First-principles data

Cu₂GeO₆Sn (space group Pmm2, #25); HISS (remark: not the ground state); largest on-site spin moment 0.802 μB